{"formula": "In(OH)2F", "sg": "P21, #4", "xc": "HSE06+D3", "formation energy per atom [eV per atom]": -1.6}
{"formula": "ZnBe3Se4", "sg": "I-42m", "xc": "r2SCAN+rVV10", "formation energy per atom [eV per atom]": -0.9}
{"formula": "Hf3SnO2(AsO4)4", "sg": "Cm", "xc": "r²SCAN", "formation energy per atom [eV per atom]": -2.3}
{"formula": "Cs4SrHgF8", "sg": "P4/mbm", "xc": "r²SCAN", "formation energy per atom [eV per atom]": -2.9}
{"formula": "Ca3Sb2Br6", "sg": "R-3m", "xc": "vdW-DF3-opt2", "formation energy per atom [eV per atom]": -1.7}
{"formula": "NaS2 (disodium tetrasulfide)", "sg": "P2/c, #13", "xc": "r2SCAN+rVV10", "formation energy per atom [eV per atom]": -0.6, "experiment": "NaS2 (I-42d): formation enthalpy = -206 kJ/mol, or -0.7117 eV/atom (298 K)"}
{"formula": "RbLaSi2Te2O12", "sg": "C2, #5", "xc": "r2SCAN+rVV10", "formation energy per atom [eV per atom]": -2.2}
{"formula": "Hf2ZrIn2N2", "sg": "P63/mmc, #194", "case": "spin-paired calculation", "xc": "r²SCAN", "formation energy per atom [eV per atom]": -1.1}